First-principles data

formula, space group, theory, bulk modulus B0 [GPa], experiment
HgGeSiO5, "C2/c, No. 15", r²SCAN, 144, -
NaTiVO4, Pnma, r²SCAN, 148, -
Y2W3O12, "C2/c, No. 15", r2SCAN+U, 80, -
K2CuHgInS4, "C2/c, No. 15", r²SCAN, 24, -
InZr4N5, "I4/m, No. 87", r²SCAN, 239, -
Sr3PbSe4, "Pm-3m, No. 221", r2SCAN+rVV10, 48, -
LaNiIn, "Pnma, No. 62", GGA-PBEsol, 81, -
BaCaSi, "P6_3mc, No. 186", r2SCAN+rVV10, 30, -
TlVO3, "P-1, No. 2", r²SCAN, 22, -
Fe3Al2Si3O12, "Cc, No. 9", r2SCAN+U, 179, "Fe3Al2Si3O12 (almandine, Ia-3d): bulk modulus 175 GPa (298 K, isothermal, Reuss, from equation of state)"
CaPd2Si2, "I4/mmm, No. 139", r²SCAN, 115, -
Rh5AgSn2, "P4/mmm, No. 123", r²SCAN, 195, -
ordered Ga0.5Al0.5GeTe0.25Se0.75, "R3m, No. 160", r²SCAN, 26, -
RbLi2Mn3SbAs2, "P4/nmm, No. 129", r²SCAN, 31, -
ordered Mg0.5Cd0.5BeTe2, "Pc, No. 7", r²SCAN, 48, -
Hf3Zn2N, Fd-3m, r²SCAN, 121, -
Ba4Tb8Rh14Ir9, "P2/m, No. 10", r²SCAN, 129, -
Ti4AlSnB3N, "P-6m2, No. 187", r²SCAN, 162, -
Li11Ga4C24, "P-3m1, No. 164", r²SCAN, 105, -
Nb5MoC6, "Pmma, No. 51", r²SCAN, 316, -
Gd8V7O24, "P-1, No. 2", r2SCAN+U, 170, -
LiTiWSbO8, "P-42_1m, No. 113", r²SCAN, 133, -
Ac2O2Te, I4/mmm, r²SCAN, 65, -
Ca8Ni15O20(PO6)(O2)7, "Pm, No. 6", r2SCAN+U, 91, -
SnV2O6, "P-31m, No. 162", r²SCAN, 225, -
LaB9, P-3m1, r2SCAN+rVV10, 163, -
orthorhombic NdBO3, -, r²SCAN, 124, -
Ba2CaO2I2, I4/mmm, r²SCAN, 27, -
LiScU2O4Cl8, "C2, No. 5", r2SCAN+rVV10, 17, -
SrHf4N6, "Cmcm, No. 63", r2SCAN+rVV10, 200, -
CsTi12Mo3C12O6, "P-62m, No. 189", r²SCAN, 124, -
Y2Th4SnSe12, "C2/m, No. 12", r²SCAN, 21, -